At the DFT-r2SCAN level, Pb on Ge's site at the 30° Shockley partial in Ge (space group Fd-3m) (Burgers vector 1/6⟨112⟩, line along ⟨110⟩, glide plane (111), core structure: glide set, with its core atoms paired along the line, one defect per 16.1 Å of line) (remark: this method missed its lab check in Si) shows a binding energy to the dislocation in charge state 0 (positive = attractive) of 0.34 eV.
According to DFT-r2SCAN, Ti on Ga's site at the perfect basal screw dislocation in GaN (space group P6_3mc) (Burgers vector 1/3⟨11-20⟩, line along ⟨11-20⟩, core structure: shuffle set, in the middle of a six-membered ring, one defect per 12.7 Å of line) (remark: this method missed its lab check in Si) has a dislocation binding energy for a Fermi level 0.16 eV above the valence band maximum, positive if attractive of 0.57 eV and a dislocation binding energy for a Fermi level 2.15 eV above the valence band maximum, positive if attractive of 0.57 eV.
At the dielectric-dependent r²SCAN hybrid on r²SCAN geometries level, interstitial Zn at the perfect 60° dislocation in Si (space group Fd-3m) (Burgers vector 1/2⟨110⟩, line along ⟨110⟩, glide plane (111), core structure: glide set, with a 5/7 ring and its core atoms paired along the line, one defect per 15.4 Å of line) (remark: the same calculation in r2SCAN missed its lab check) shows an E_b to the dislocation (E_b > 0 attractive), E_F at midgap, q_core = 0, q_bulk = +1 of 1.48 eV.
At the r²SCAN on PBEsol geometries level, W on Pt's site at the 1/2⟨110⟩ 60° dislocation in Pt (space group Fm-3m) (b = 1/2⟨110⟩, ξ ∥ ⟨110⟩, (111) glide plane, defect repeated periodically every 8.3 Å along the line) (remark: this method missed its lab check in other metals; only the best place tried, as it's hardly bound or is repelled) shows an E_b to the dislocation, positive if attractive of -0.01 eV.
According to dielectric-dependent r²SCAN hybrid on r²SCAN geometries, P on As's site at the Ga core of the 90° Shockley partial in GaAs (space group F-43m) (Burgers vector 1/6⟨112⟩, line along ⟨110⟩, glide plane (111), core structure: glide set, with the double-period reconstruction, one defect per 16.0 Å of line) (remark: the same calculation in r2SCAN missed its lab check in Si) has a binding energy to the dislocation in charge state 0 (positive = attractive) of 0.10 eV.
At the HSE06 on r²SCAN geometries level, Nb on Si's site at the C core of the 90° Shockley partial in SiC (space group F-43m) (Burgers vector 1/6⟨112⟩, line along ⟨110⟩, glide plane (111), core structure: glide set, with the double-period reconstruction, one defect per 12.3 Å of line) (remark: the same calculation in r2SCAN missed its lab check in Si) shows a binding energy to the dislocation in charge state +1 (positive = attractive) of 0.97 eV.
According to HSE06 on r²SCAN geometries, interstitial Na at the Cd core of the 30° Shockley partial in CdTe (space group F-43m) (Burgers vector 1/6⟨112⟩, line along ⟨110⟩, glide plane (111), core structure: glide set, unreconstructed, one defect per 18.5 Å of line) (remark: the same calculation in r2SCAN missed its lab check in Si; includes the potential of a charged line, which depends on the cell) has a dislocation binding energy for a Fermi level 0.38 eV above the valence band maximum, positive if attractive of -0.10 eV and a dislocation binding energy for a Fermi level 1.46 eV above the valence band maximum, positive if attractive of 0.48 eV.
According to HSE06 on r²SCAN geometries, S on Sb's site at the Al core of the 30° Shockley partial in AlSb (space group F-43m) (Burgers vector 1/6⟨112⟩, line along ⟨110⟩, glide plane (111), core structure: glide set, with its core atoms paired along the line, one defect per 17.5 Å of line) (remark: the same calculation in r2SCAN missed its lab check in Si; includes the potential of a charged line, which depends on the cell) has a dislocation binding energy for a Fermi level 0.28 eV above the valence band maximum, positive if attractive of 0.61 eV and a dislocation binding energy for a Fermi level 1.35 eV above the valence band maximum, positive if attractive of 0.61 eV.
At the dielectric-dependent r²SCAN hybrid on r²SCAN geometries level, interstitial H at the P core of the perfect 60° dislocation in InP (space group F-43m) (Burgers vector 1/2⟨110⟩, line along ⟨110⟩, glide plane (111), core structure: glide set, with a 5/7 ring and a single period, one defect per 16.7 Å of line) (remark: the same calculation in r2SCAN missed its lab check in Si; includes the potential of a charged line, which depends on the cell) shows a binding energy to the dislocation in charge state +1 (positive = attractive) of 1.52 eV.
According to DFT-PBEsol, interstitial Mo at the ⟨100⟩ edge dislocation in Mo (space group Im-3m) (b = ⟨100⟩, line direction ⟨011⟩, slip plane (011), defect spacing of 8.9 Å along the line) (remark: the same calculation in r2SCAN missed its lab check in other metals; may not be converged with the cell's size) has an E_b to the dislocation, positive if attractive of 8.20 eV.
According to dielectric-dependent r²SCAN hybrid on r²SCAN geometries, interstitial Ag at the perfect screw dislocation in ZnS (space group F-43m) (Burgers vector 1/2⟨110⟩, line along ⟨110⟩, core structure: shuffle set, in the middle of a six-membered ring, one defect per 15.2 Å of line) (remark: the same calculation in r2SCAN missed its lab check in Si; the core shifts or is rebuilt, so it depends on the defects' spacing) has a binding energy to the dislocation in charge state +1 (positive = attractive) of 1.28 eV.
At the DFT-r2SCAN level, In on Ga's site at the Ga core of the 90° Shockley partial in GaP (space group F-43m) (Burgers vector 1/6⟨112⟩, line along ⟨110⟩, glide plane (111), core structure: glide set, with the double-period reconstruction, one defect per 15.4 Å of line) (remark: this method missed its lab check in Si) shows a dislocation binding energy for a Fermi level 0.45 eV above the valence band maximum, positive if attractive of 0.34 eV and a dislocation binding energy for a Fermi level 1.27 eV above the valence band maximum, positive if attractive of 0.32 eV.
According to DFT-r2SCAN, Y on Al's site at the threading mixed (a+c) dislocation in AlN (space group P6_3mc) (b = 1/3⟨11-23⟩, line direction [0001], slip plane (1-100), lowest-energy core found, one defect every 10.0 Å along the line) (remark: this method missed its lab check in Si; may not be converged with the cell's size) has a binding energy to the dislocation in charge state 0 (positive = attractive) of 2.66 eV.
According to RPBE on PBEsol geometries, Zn on W's site at the 1/2⟨111⟩ 71° mixed dislocation in W (space group Im-3m) (b = 1/2⟨111⟩, ξ ∥ ⟨111⟩, (110) glide plane, defect repeated periodically every 8.2 Å along the line) (remark: the same calculation in r2SCAN missed its lab check) has an E_b to the dislocation, positive if attractive of 0.82 eV.
At the dielectric-dependent r²SCAN hybrid on r²SCAN geometries level, the Ga vacancy at the Sb core of the 30° Shockley partial in GaSb (space group F-43m) (Burgers vector 1/6⟨112⟩, line along ⟨110⟩, glide plane (111), core structure: glide set, with its core atoms paired along the line, one defect per 17.3 Å of line) (remark: the same calculation in r2SCAN missed its lab check in Si; includes the potential of a charged line, which depends on the cell; an electronic state is unsure) shows an E_b to the dislocation (E_b > 0 attractive), E_F at midgap, q_core = -2, q_bulk = -3 of 1.02 eV.
At the r²SCAN on PBEsol geometries level, interstitial N at the 1/2⟨111⟩ screw dislocation in Nb (space group Im-3m) (Burgers vector 1/2⟨111⟩, line along ⟨111⟩, one defect per 8.5 Å of line) (remark: this method missed its lab check in other metals) shows an E_b to the dislocation, positive if attractive of 0.12 eV.
At the HSE06 on r²SCAN geometries level, Cu on Al's site at the Al core of the 30° Shockley partial in AlAs (space group F-43m) (Burgers vector 1/6⟨112⟩, line along ⟨110⟩, glide plane (111), core structure: glide set, with its core atoms paired along the line, one defect per 16.1 Å of line) (remark: the same calculation in r2SCAN missed its lab check in Si) shows a dislocation binding energy for a Fermi level 0.86 eV above the valence band maximum, positive if attractive of 1.87 eV and a dislocation binding energy for a Fermi level 1.83 eV above the valence band maximum, positive if attractive of 0.00 eV.